First-principles data

## dissociation of adsorbed CH3OH into adsorbed CH3O and H on Mo(110) with 2.3 preadsorbed Cp ligands per nm², cell cross-section 1.75 nm^2
r2SCAN+rVV10//rev-vdW-DF2 results
remark: the same calculation in rev-vdW-DF2 missed its lab check on clean surfaces' barriers; the barrier may be too high, as the path starts above the reactants' lowest state
reaction barrier measured from the adsorbed reactant: 0.41 eV
transition-state energy relative to the separately adsorbed products: 2.08 eV

## reaction Hf(N(CH3)2)(NH)* → Hf(N(CH3)2)* + NH* on Hf/N-terminated HfN(100)
optB88-vdW//rev-vdW-DF2 results
remark: the same calculation in rev-vdW-DF2 missed its lab check; the program warned about an electronic state
reaction barrier measured from the adsorbed reactant: 2.35 eV

## loss of one Cl atom from adsorbed AlH2Cl to the Al/Ir-terminated IrAl(110) surface, leaving AlH2* and Cl*
RPBE//rev-vdW-DF2 results
remark: a bond is so stretched that an adsorbate may be little more than its pieces
reaction barrier measured from the adsorbed reactant: 1.07 eV

## reaction Pt(MeCp)(CH3)* → Pt(MeCp)* + CH3* on Pt(111)
r2SCAN+rVV10//rev-vdW-DF2 results
remark: the same calculation in rev-vdW-DF2 missed its lab check
reaction barrier measured from the adsorbed reactant: 0.59 eV